{"formula": "a-InGaZnO4 obtained at a quenching rate of 3 K ps⁻¹", "case": "O atom (bonded to 1 In and 2 Ga; 3.60 Å from the defect) at an O vacancy (charge 0; the missing O was bonded to 2 Ga and 1 Zn; nearest metals Ga at 1.4 Å, Zn at 1.4 Å, Ga at 2.1 Å, Zn at 3.5 Å and Zn at 3.6 Å)", "xc": "DFT (r2SCAN)", "remark": "such values missed their lab check; a learned potential made the glass", "¹⁷O quadrupole coupling constant (C_Q) [MHz]": 5.23, "electric-field-gradient (EFG) asymmetry η": 0.46}